[r²SCAN+rVV10] α-cristobalite SiO2(101) with 4.9 F per nm², etch step (*O)2SiF2 + CH3F(g) → (*O)SiF3 + *OCH3 (CH3F breaking the Si-O back bond; once the site has reacted with 1 HF), 1.63 nm² cell: Si-F distance at the transition state (a bond that the reaction forms) = 1.72 Å, O-C distance at the transition state (a bond that the reaction forms) = 2.18 Å, scissile F–C bond length in the transition structure = 2.10 Å, scissile Si–O bond length in the transition structure = 1.71 Å, ν_imag(TS) (lower bound) = 468 cm⁻¹